Calculated properties

rev-vdW-DF2 with HSE06 band edges run on FeSi-type RuSi, B-for-Si substitution, Δμi = 0 for all elements, relative to the elemental phases (remark: an unsure finite-size correction; not checked against measurements) finished: midgap formation energy = 1.61 eV, favoured charge state with the Fermi energy at the middle of the band gap = -1 e
HSE06-D3(BJ)//r2SCAN+rVV10 with a CCSD(T) cluster correction run on Si0.5Ge0.5(100) fully covered by OH–Si–Ge–H dimers, with the adsorbates on alternating sides of the row, etch step (*Ge)2(*GeH)Si(OH) + HF(g) → (*Ge)2(*GeH)SiF + H2O(g) (HF replacing OH), Si center, neighbors before reaction O (1.66 Å), Ge (2.39 Å), Ge (2.39 Å) and Ge (2.46 Å), scission of the 1.66 Å bond, 1.22 nm² cell (remark: not checked against measurements; one random arrangement of the alloy) finished: ΔE_ads prior to reaction (< 0 when bound) = -0.58 eV, E(separated products) − E(separated reactants) = -0.38 eV, reaction energy before product desorption (relative to isolated reactants) = -0.79 eV, E_des of the gaseous product = 0.41 eV
scalar-relativistic r2SCAN run on an isolated pair of neutral As and In atoms, lowest electronic state found, the interaction energy over the bare nuclei's repulsion (remark: not checked against measurements) finished: interatomic screening function at 2.2 Å separation = -0.000109, interatomic screening function at 2.4 Å separation = -0.000175
RPBE//rev-vdW-DF2 run on HCOOH* dissociation into HCO* and OH* on Cl-precovered Mo(110) (8.9 Cl/nm²), simulation cell of 1.12 nm² in the surface plane (remark: the layer rearranges into a higher form than its reference, and a lower one may exist) finished: activation barrier relative to the adsorbed reactant = 2.21 eV, reverse barrier referenced to the products adsorbed separately = 1.45 eV, transition-state energy relative to the gas-phase reactant = 2.29 eV
r2SCAN on HSE06 geometries run on Ga1 In1 O4 Zn1 in P2/m, Al-for-Ga substitution next to a Zn-on-Ga antisite defect, Ga and Zn ordered in rows, charge 0, spin 1/2, about Cs symmetry, nucleus: In with 6 O at 2.15 to 2.27 Å, 3.12 Å from the atom with the most spin finished: ¹¹⁵In nuclear quadrupole coupling constant = 189 MHz, net unpaired spin inside the atomic Voronoi polyhedron = -0.002 electrons
RPBE//rev-vdW-DF2 run on reaction Ti(N(CH3)2)3(Cp)* → Ti(CH3NCH2)(N(CH3)2)2(Cp)* + H* on Si-terminated C54-TiSi2(111) (remark: the barrier may be too low, as DFT didn't follow the whole path; the reactant is unbound in this method, so this means little) finished: activation barrier relative to the adsorbed reactant = 1.30 eV
ωB97X-D3(BJ) run on product-side complex along the gas-phase abstraction path from NbCl5 + SiH3 to NbCl4 + SiH3Cl, multiplicity = 2 finished: entropy change from the isolated reactants at 298 K and 1 bar = -123.2 J/(mol K), Hirshfeld group charge Q of the atoms originating from the first reactant = -0.18 e, net spin population on the first reactant fragment = 1.00
RPBE//r2SCAN+rVV10 run on initially clean NiSi(010) (Pnma setting, b the shortest axis) after adsorption of 7.1 Cl/nm², reaction HCl(g) → Cl(surface) + 1/2 H2(g), lateral cell area of 1.13 nm² (remark: not checked against measurements; a rebuilt layer, which a real surface needn't reach; the starting surface has a lower form) finished: coverage-averaged reaction energy, 0 → this coverage = -0.70 eV
DFT-r2SCAN run on wurtzite ZnO, Sn-for-Zn substitution next to a H interstitial defect, charge +1, Cs symmetry, local vibrational mode: the highest of 4, mainly a stretch of O-H finished: harmonic frequency shift on replacing the defect's hydrogen with deuterium = -971.0 cm⁻¹, H/D wavenumber ratio in the harmonic approximation on deuteration of the defect = 1.377, harmonic wavenumber shift Δν for ¹⁸O-for-¹⁶O substitution at one oxygen atom 0.97 Å from the defect's hydrogen = -10.7 cm⁻¹
RPBE run on the Σ11 (441)/(-2-25)[1-10] asymmetric tilt grain boundary in fcc Rh (remark: not checked against measurements; a lower structure may exist; the work of separation may be too high; may not be converged; may depend on the cell's size) finished: ideal work of separation = 3.23 J m-2
LAK on r2SCAN geometries run on amorphous mixed oxide of indium, gallium and zinc in the atomic proportions 1:4:1, Zn atom (neighbours O at 1.89, 1.89, 2.15 and 2.32 Å; nearest metal Ga at 2.79 Å; 4.29 Å from the defect) at an O vacancy (charge +1; the missing O was bonded to 1 In and 2 Ga; nearest metals Ga at 1.7 Å, Ga at 2.2 Å, In at 2.5 Å, Ga at 3.1 Å and Ga at 3.4 Å) (remark: a learned potential made the glass; this form is never the stable one in HSE06) finished: s-projected atomic spin population (PAW sphere) = 0.003 electrons, p-projected spin density integrated over the atomic PAW sphere = 0.001 electrons, d contribution to the atomic spin moment inside the PAW sphere = 0.001 electrons
r2SCAN+rVV10 run on bilayer of GaSe-type In2SSe (S-In-In-Se from the bottom) on InSe in AbbA BccB stacking, bottom-up stacking notation, uppercase anions, strained into a commensurate 1×1 cell (remark: not checked against measurements) finished: VBM relative to the vacuum level above (at 0.15 of the way from Γ to K) = -5.930 eV, contribution of layer 1 from the bottom to the valence band maximum = 59 %, contribution of layer 2 from the bottom to the valence band maximum = 41 %, conduction band minimum at Γ relative to the top vacuum level = -4.392 eV, CBM weight on layer 1 from the bottom = 21 %, CBM weight on layer 2 from the bottom = 79 %
transition-state theory on optB88-vdW//r2SCAN+rVV10 run on clean Cu(111) surface, trichloro(cyclopentadienyl)hafnium adsorbed on a full inhibitor layer of aniline (bound by aniline → C6H6N* + ½ H2; 5.4 per nm²), lateral cell area: 1.48 nm² (remark: not checked against measurements; with estimated vibrations) finished: base-10 logarithm of the rate constant for desorption of the intact molecule in s⁻¹ at 150 °C = 11.9
DFT (LDA) run on magnesium- and silicon-codoped wurtzite AlN, with 8.33% and 8.33% of cation sites occupied, respectively, (0001) film, +1% biaxial strain, one Al40Mg4Si4N48 SQS, single-domain (remark: the same calculation in r2SCAN+rVV10 missed its lab check) finished: d33,f (clamped film, out-of-plane) = 5.78 pm/V
PBEsol on rescaled r2SCAN geometries run on Ru in P6_3/mmc, suspended (0001)-oriented film, 1.07 nm in thickness,, 5 layers of atoms, upper face decorated with ordered fluorine adatoms at an areal density of 7.9 nm⁻² (remark: not checked against measurements) finished: [E(slab + n F) − E(slab) − (n/2) E(F2)]/n without ZPE = -3.03 eV
r2SCAN-D4//PBE0-D3(BJ) run on gas-phase reaction Rh(acac)3 → Rh(acac)2 + acac, acac: acetylacetonato (remark: not checked against measurements) finished: BDE at 298 K = 308.8 kJ mol⁻¹
r2SCAN+rVV10 run on OH-covered Cu2O(100) (5.6 bridging OH per nm²), a model for native Cu oxide, HfCl4 adsorbed, lateral cell area: 1.43 nm² finished: shortest distance from the molecule's Hf to the surface's O = 2.30 angstrom, shortest distance from the molecule's Cl to the surface's H = 2.31 angstrom, Δd_max(Hf–Cl)/d0 upon adsorption = 6 %, sum of the Bader net atomic charges over the adsorbed molecule = -0.11 e
ωB97M-V/SMD//B3LYP-D4 run on aqueous-phase Si–O bond scission in the SiO2 cluster model SiF3-OSiH3 by HF in the presence of acetic acid, 3 extra explicit H2O, [preassociated etchant] = 1 M, associative mechanism (remark: this method missed its lab check) finished: G_rel of the reactant complex (RC) at 25 °C, with the infinitely separated reactants set to zero = 22.0 kJ mol⁻¹, ΔG‡(TS1) vs. separated reactants (Si–F formation + H transfer, 25 °C) = 24.9 kJ mol⁻¹, ΔG of the first intermediate (adduct) vs. separated reactants at 25 °C = -3.6 kJ mol⁻¹, relative Gibbs energy of TS2 at 25 °C (forming Si–O bond, 2 H transfers, separated reactants = 0) = 12.6 kJ mol⁻¹, Gibbs energy ΔG of the 2nd intermediate (addition complex) relative to the infinitely separated reactants at 25 °C = -11.3 kJ mol⁻¹, ΔG(separated reactants → Si-O cleavage TS3) at 25 °C = 16.7 kJ mol⁻¹
DFT-r2SCAN run on amorphous indium gallium oxide with an atomic In:Ga ratio of 1:2, In atom (bonded to 5 O; 3.64 Å from the defect) at an O vacancy (charge 0; the missing O was bonded to 4 In; nearest metals In at 1.9 Å, In at 2.1 Å, In at 2.2 Å, Ga at 3.3 Å and In at 3.6 Å) (remark: not checked against measurements; a learned potential made the glass; with the core hole its sign may differ) finished: initial-state In 1s core-level binding energy shift relative to the In average in the defect-free film = -0.04 eV, initial-state In 1s core-level binding energy shift relative to the same atom in the defect-free structure = 0.11 eV
PBEsol at r2SCAN's lattice run on Hf1 O4 Si1 in I4_1/amd, H interstitial defect next to a H interstitial defect, charge 0, C2 symmetry, local vibrational mode: the highest of 2, mainly a stretch of H-H finished: harmonic wavenumber = 4142 cm⁻¹
ωB97X-D3(BJ) run on the transition state of the gas-phase reaction MoOF4 + Si(OH)(CH3)(OSiH3)2 → Mo(OSi(CH3)(OSiH3)2)(OH)F4, singlet path; second reactant: a molecular model of a silanol beside a methyl; surface modeled: a low-k organosilicate finished: imaginary frequency magnitude = 1367 cm⁻¹, Hirshfeld group charge Q of the atoms originating from the first reactant = 0.05 e
HSE06-D3(BJ)//r2SCAN+rVV10 run on Si(100)-2×1 with each dimer capped by one NH2 and one H and all NH2 aligned along one side of the row, etch step (*Si)2(*SiH)Si(NH2) + HF(g) + HF(g) → (*Si)2(*SiH)SiF + HF(g) + NH3(g) (HF replacing NH2, with a second HF as the proton's relay), periodic slab with a lateral area of 1.18 nm² (remark: its k-points omit Γ, so the gap may be too wide; the saddle covers only a later part of the step) finished: calculated band gap of the thin slab at the transition state, including surface states = 1.98 eV
ωB97M-V//ωB97X-D3(BJ) run on gas-phase dissociative ionization e⁻ + SnPhCl3 → SnCl3⁺ + Ph + 2 e⁻ (remark: not checked against measurements) finished: thermochemical onset at 0 K = 11.96 eV
DFT-HSE06 run on 3R-MoS2, Ta interstitial defect (remark: this charge state isn't settled) finished: r_min(Ta–S), charge state q = -1 = 2.34 angstrom
r2SCAN+rVV10 run on polar orthorhombic (Pca21) Hf0.5Zr0.5O2 with Cd on 3.12% of the cation sites and compensating vacancies on 1.56% of the O sites, stress-free, one quasi-random Zr16Hf15CdO63 cell finished: mean static relative permittivity at constant strain = 22.9, εa at fixed strain (static, long axis) = 20.1, b-axis static k value at fixed strain = 24.2, ε33^S (static, polar axis c) = 24.4
CCSD(T)//PBE0-D3(BJ) run on the gas-phase reaction MoI3 → MoI2 + I finished: BDE at 298 K = 252.3 kJ mol⁻¹
RPBE//rev-vdW-DF2 run on SiF on Ni-terminated delta-Ni2Si(100), cell setting b < a < c, simulation cell of 1.05 nm² in the surface plane (remark: not checked against measurements; the surface itself rearranges; at best metastable in rev-vdW-DF2) finished: integral formation energy per adsorbate at 15.3 nm⁻² coverage, vs. HF(g), SiH4(g) and H2(g) = -0.59 eV
HSE06 ΔSCF on r2SCAN+rVV10 geometries run on trimethylsilylated α-cristobalite SiO2(101) (2.4 OSiMe3/nm², 2.4 OH/nm²), Al atom (bonded to O and 2 C, and to O of the surface) of intact adsorbed AlMe2(OiPr), θ = 0.61 nm⁻² (remark: not checked against measurements; one of several forms of this termination) finished: ΔEb(Al 2p3/2) relative to the Al site with bonds to O and 2 C in an isolated Me2Al(OiPr) molecule = -1.94 eV
rev-vdW-DF2 run on conversion of Ta(NH)Br2* + H* to Ta(NH)Br* + HBr* on the N termination of ε-TaN(10-11) (remark: this method puts whole depositions too far uphill) finished: ΔrE for separately adsorbed species = 2.58 eV
DFT-r2SCAN run on wurtzite Al0.67Sc0.33N with Y on 8.33% of the cation sites, (0001) film at +3% biaxial strain, one quasi-random Al28Sc16Y4N48 cell (remark: not checked against measurements) finished: longitudinal bulk acoustic wave velocity along the c axis, open circuit = 7.95 km s⁻¹
harmonic transition-state theory on RPBE//rev-vdW-DF2 run on the reaction TaBr* + H* → Ta* + HBr* on Si-terminated TaSi2(10-12) (remark: the saddle is mainly another motion than the bond's breaking) finished: log10 of the forward rate constant in site⁻¹ s⁻¹ at 200 °C and unit coverages = -14.2, log10 of the forward rate constant in site⁻¹ s⁻¹ at 300 °C and unit coverages = -9.2, log10 of the forward rate constant in site⁻¹ s⁻¹ at 400 °C and unit coverages = -5.6, log₁₀(k_−1/s⁻¹), reverse step, per site with θ = 1 for each reacting adsorbate, T = 300 °C = 13.1
r2SCAN-D4/SMD//B3LYP-D4 with no outer waters run on reaction of [Hg(NH3)5]²⁺ with NH3 in water to give [Hg(NH3)6]²⁺ (remark: the same calculation in ωB97M-V/SMD missed its lab check; the method's mean absolute error on like measurements is 8.8 log units) finished: log10 of the stability constant at 25 °C = -1.8